First-principles data

Calculations on O in an interstitial site at the interface between Er3Si5(0001) and the Si(111) substrate (1.3×10¹⁴ per cm²) with DFT (r2SCAN) (remark: another sort of site lies lower; an idealized interface; this method failed its lab check) yield a ΔE (interstitial in Si bulk minus main interface site) of 1.75 eV, a ΔE (interface interstitial minus main interface site) of 0.00 eV, an energy of an interstitial in bulk Er3Si5 relative to the main interface site of 1.10 eV and an E(Si site, bulk Er3Si5) − E(main interface site) of 0.82 eV.
With r2SCAN+rVV10 with HSE06 band edges, we obtain for the B-type pentoxide-structured Nb2O5 (110)–Cr (110) interface a ΦBn of 0.32 eV.